Calculated properties

According to ωB97M-V//ωB97X-D3(BJ), the gas-phase reaction MoO2Br2 + C6H5OH → MoO2(OC6H5)Br + HBr (second reactant: a molecular model of a phenolic hydroxyl; surface modeled: an oxidised carbon mask, or a resist) has an Eckart tunneling correction factor for the highest transition state at 100 °C of 1.4, an Eckart tunneling correction factor for the highest transition state at 200 °C of 1.2, an Eckart tunneling correction factor for the highest transition state at 300 °C of 1.1 and an Eckart tunneling correction factor for the highest transition state at 400 °C of 1.1.
At the ωB97M-V//ωB97X-D3(BJ) level, the gas-phase silylation TaF5 + SiH4 → Ta(SiH3)F4 + HF shows an Eckart tunneling correction factor for the highest transition state at 100 °C of 1, an Eckart tunneling correction factor for the highest transition state at 200 °C of 1, an Eckart tunneling correction factor for the highest transition state at 300 °C of 1 and an Eckart tunneling correction factor for the highest transition state at 400 °C of 1.
At the ωB97M-V//ωB97X-D3(BJ) level, the gas-phase oxidative addition WCp2 + CH4 → WH(CH3)Cp2 shows an Eckart tunnelling factor for the highest-energy transition state of the triplet pathway at 100 °C of 1.7, an Eckart tunnelling factor for the highest-energy transition state of the triplet pathway at 200 °C of 1.4, an Eckart tunnelling factor for the highest-energy transition state of the triplet pathway at 300 °C of 1.2 and an Eckart tunnelling factor for the highest-energy transition state of the triplet pathway at 400 °C of 1.2.
According to ωB97M-V//ωB97X-D3(BJ), the gas-phase conversion of BBr3 to BBr2I via protonolysis by HI with release of HBr has an Eckart tunneling correction factor for the highest transition state at 100 °C of 1.7, an Eckart tunneling correction factor for the highest transition state at 200 °C of 1.4, an Eckart tunneling correction factor for the highest transition state at 300 °C of 1.2 and an Eckart tunneling correction factor for the highest transition state at 400 °C of 1.2.
According to ωB97M-V//ωB97X-D3(BJ), the ligand redistribution MoF6(g) + Al(C2H5)3(g) → Mo(C2H5)F5(g) + Al(C2H5)2F(g) has an Eckart tunneling correction factor for the highest transition state at 100 °C of 1, an Eckart tunneling correction factor for the highest transition state at 200 °C of 1, an Eckart tunneling correction factor for the highest transition state at 300 °C of 1 and an Eckart tunneling correction factor for the highest transition state at 400 °C of 1.
At the ωB97M-V//ωB97X-D3(BJ) level, the gas-phase conversion of SiH3N(CH3)2 to SiH2ClN(CH3)2 via protonolysis by HCl with release of H2 shows an Eckart tunneling correction factor for the highest transition state at 100 °C of 1.4, an Eckart tunneling correction factor for the highest transition state at 200 °C of 1.2, an Eckart tunneling correction factor for the highest transition state at 300 °C of 1.1 and an Eckart tunneling correction factor for the highest transition state at 400 °C of 1.1.
According to ωB97M-V//ωB97X-D3(BJ), the gas-phase ligand exchange Ir(hfac)(CO)2 + AlH3 → IrH(CO)2 + AlH2(hfac) (hfac: hexafluoroacetylacetonate) has an Eckart tunneling correction factor for the highest transition state at 100 °C of 1, an Eckart tunneling correction factor for the highest transition state at 200 °C of 1, an Eckart tunneling correction factor for the highest transition state at 300 °C of 1 and an Eckart tunneling correction factor for the highest transition state at 400 °C of 1.
At the ωB97M-V//ωB97X-D3(BJ) level, the gas-phase reaction Ru(EtCp)(dmpd) + Si(NH2)4 → Ru(NHSi(NH2)3)(dmpd) + EtCpH (second reactant: a molecular model of an amino group; surface modeled: silicon nitride; EtCpH: 1-ethylcyclopentadiene, dmpd: 2,4-dimethylpentadienyl) (remark: another of the model's groups binds in the highest saddle, which may lie too low) shows an Eckart tunneling correction factor for the highest transition state at 100 °C of 1, an Eckart tunneling correction factor for the highest transition state at 200 °C of 1, an Eckart tunneling correction factor for the highest transition state at 300 °C of 1 and an Eckart tunneling correction factor for the highest transition state at 400 °C of 1.
According to ωB97M-V//ωB97X-D3(BJ), the reaction of Rh(CH2CHCH2)3 with SiH2Cl2 to form Rh(CH2CHCH2)2(SiHCl2) and CH3CHCH2 in the gas phase has an Eckart tunneling correction factor for the highest transition state at 100 °C of 1.5, an Eckart tunneling correction factor for the highest transition state at 200 °C of 1.3, an Eckart tunneling correction factor for the highest transition state at 300 °C of 1.2 and an Eckart tunneling correction factor for the highest transition state at 400 °C of 1.1.
According to ωB97M-V//ωB97X-D3(BJ), the gas-phase protolysis Ru(CH3)Cp(CO)2 + HI → RuCpI(CO)2 + CH4 has an Eckart tunneling correction factor for the highest transition state at 100 °C of 3.1, an Eckart tunneling correction factor for the highest transition state at 200 °C of 1.9, an Eckart tunneling correction factor for the highest transition state at 300 °C of 1.5 and an Eckart tunneling correction factor for the highest transition state at 400 °C of 1.4.
According to ωB97M-V//ωB97X-D3(BJ), the gas-phase conversion of RhCl(CO)2 to Rh(NH2NH)(CO)2 via protonolysis by N2H4 with release of HCl has an Eckart tunneling correction factor for the highest transition state at 100 °C of 1, an Eckart tunneling correction factor for the highest transition state at 200 °C of 1, an Eckart tunneling correction factor for the highest transition state at 300 °C of 1 and an Eckart tunneling correction factor for the highest transition state at 400 °C of 1.
According to ωB97M-V//ωB97X-D3(BJ), the gas-phase oxidative-addition pathway from PtCl2(CO)2 + HCl to PtHCl3(CO)2 has an Eckart tunneling correction factor for the highest transition state at 100 °C of 1.7, an Eckart tunneling correction factor for the highest transition state at 200 °C of 1.4, an Eckart tunneling correction factor for the highest transition state at 300 °C of 1.2 and an Eckart tunneling correction factor for the highest transition state at 400 °C of 1.2.
According to ωB97M-V//ωB97X-D3(BJ), the gas-phase ligand exchange Nb((CH3)3CN)(N(CH3)2)3 + BH3 → NbH((CH3)3CN)(N(CH3)2)2 + BH2N(CH3)2 has an Eckart tunneling correction factor for the highest transition state at 100 °C of 1, an Eckart tunneling correction factor for the highest transition state at 200 °C of 1, an Eckart tunneling correction factor for the highest transition state at 300 °C of 1 and an Eckart tunneling correction factor for the highest transition state at 400 °C of 1.
According to ωB97M-V//ωB97X-D3(BJ), the gas-phase reaction MoO2Br2 + SiCl(OSiH3)3 → MoO(OSi(OSiH3)3)Br2Cl (second reactant: a molecular model of a chloride; surface modeled: silica) (remark: another of the model's groups binds in the highest saddle, which may lie too low) has an Eckart tunneling correction factor for the highest transition state at 100 °C of 1, an Eckart tunneling correction factor for the highest transition state at 200 °C of 1, an Eckart tunneling correction factor for the highest transition state at 300 °C of 1 and an Eckart tunneling correction factor for the highest transition state at 400 °C of 1.
At the ωB97M-V//ωB97X-D3(BJ) level, the reaction of RhCl(CO)2 with SiH4 to form Rh(SiH3)(CO)2 and HCl in the gas phase shows an Eckart tunneling correction factor for the highest transition state at 100 °C of 1, an Eckart tunneling correction factor for the highest transition state at 200 °C of 1, an Eckart tunneling correction factor for the highest transition state at 300 °C of 1 and an Eckart tunneling correction factor for the highest transition state at 400 °C of 1.
According to ωB97M-V//ωB97X-D3(BJ), the gas-phase reaction MoH2Cp2 + SiCl(OSiH3)3 → MoH2CpCl + Si(OSiH3)3(cyclo[CHCHCHCHCH]) (second reactant: a molecular model of a chloride; surface modeled: silica) has an Eckart tunneling correction factor for the highest transition state at 100 °C of 1, an Eckart tunneling correction factor for the highest transition state at 200 °C of 1, an Eckart tunneling correction factor for the highest transition state at 300 °C of 1 and an Eckart tunneling correction factor for the highest transition state at 400 °C of 1.
According to ωB97M-V//ωB97X-D3(BJ), the gas-phase reaction HfI4 + B(OH)(OSiH3)2 → Hf(OB(OSiH3)2)I3 + HI (second reactant: a molecular model of boron's hydroxyl; surface modeled: silica) (remark: another of the model's groups binds in the highest saddle, which may lie too low) has an Eckart tunneling correction factor for the highest transition state at 100 °C of 1.1, an Eckart tunneling correction factor for the highest transition state at 200 °C of 1.1, an Eckart tunneling correction factor for the highest transition state at 300 °C of 1 and an Eckart tunneling correction factor for the highest transition state at 400 °C of 1.
According to ωB97M-V//ωB97X-D3(BJ), the gas-phase silylation Pt(CH3)2(cod) + SiH4 → Pt(SiH3)(CH3)(cod) + CH4 (cod: 1,5-cyclooctadiene) has an Eckart tunneling correction factor for the highest transition state at 100 °C of 1.8, an Eckart tunneling correction factor for the highest transition state at 200 °C of 1.4, an Eckart tunneling correction factor for the highest transition state at 300 °C of 1.3 and an Eckart tunneling correction factor for the highest transition state at 400 °C of 1.2.
At the ωB97M-V//ωB97X-D3(BJ) level, the gas-phase conversion of SiH2I2 to SiHI2NHNH2 via protonolysis by N2H4 with release of H2 shows an Eckart tunneling correction factor for the highest transition state at 100 °C of 8.2, an Eckart tunneling correction factor for the highest transition state at 200 °C of 3, an Eckart tunneling correction factor for the highest transition state at 300 °C of 2 and an Eckart tunneling correction factor for the highest transition state at 400 °C of 1.6.
At the ωB97M-V//ωB97X-D3(BJ) level, the gas-phase protolysis Co(CH2CHCH2)(CO)3 + CH3OH → Co(CH3O)(CO)3 + CH3CHCH2 shows an Eckart tunnelling factor for the highest-energy transition state of the triplet pathway at 100 °C of 2, an Eckart tunnelling factor for the highest-energy transition state of the triplet pathway at 200 °C of 1.5, an Eckart tunnelling factor for the highest-energy transition state of the triplet pathway at 300 °C of 1.3 and an Eckart tunnelling factor for the highest-energy transition state of the triplet pathway at 400 °C of 1.2.
According to ωB97M-V//ωB97X-D3(BJ), the gas-phase conversion of ScCl3 to Sc(HCOO)Cl2 via protonolysis by HCOOH with release of HCl has an Eckart tunneling correction factor for the highest transition state at 100 °C of 1, an Eckart tunneling correction factor for the highest transition state at 200 °C of 1, an Eckart tunneling correction factor for the highest transition state at 300 °C of 1 and an Eckart tunneling correction factor for the highest transition state at 400 °C of 1.
According to ωB97M-V//ωB97X-D3(BJ), the gas-phase reaction Si(CH3)2(N(CH3)2)2 + Si(OH)2(OSiH3)2 → Si(CH3)2(N(CH3)2)(OSi(OH)(OSiH3)2) + HN(CH3)2 (second reactant: a molecular model of a geminal silanol; surface modeled: silica) has an Eckart tunneling correction factor for the highest transition state at 100 °C of 1, an Eckart tunneling correction factor for the highest transition state at 200 °C of 1, an Eckart tunneling correction factor for the highest transition state at 300 °C of 1 and an Eckart tunneling correction factor for the highest transition state at 400 °C of 1.
According to ωB97M-V//ωB97X-D3(BJ), the gas-phase protolysis Ir(EtCp)(cod) + CH3OH → Ir(CH3O)(cod) + EtCpH (EtCpH: 1-ethylcyclopentadiene, cod: 1,5-cyclooctadiene) has an Eckart tunneling correction factor for the highest transition state at 100 °C of 1, an Eckart tunneling correction factor for the highest transition state at 200 °C of 1, an Eckart tunneling correction factor for the highest transition state at 300 °C of 1 and an Eckart tunneling correction factor for the highest transition state at 400 °C of 1.
At the ωB97M-V//ωB97X-D3(BJ) level, the gas-phase oxidative-addition pathway from Ru(CO)4 + Si2H6 to Ru(SiH3)2(CO)4 shows an Eckart tunneling correction factor for the highest transition state at 100 °C of 1, an Eckart tunneling correction factor for the highest transition state at 200 °C of 1, an Eckart tunneling correction factor for the highest transition state at 300 °C of 1 and an Eckart tunneling correction factor for the highest transition state at 400 °C of 1.